Computed values

Within optB88-vdW, CdHg4Se2STe2 (Cm, #8) (remark: doubtful: it includes the strain energy of another functional's geometry) is found to have a mixing enthalpy with respect to Cm CdHg4Se3Te2 and Cm CdHg4S3Te2 of 2.319 meV per atom.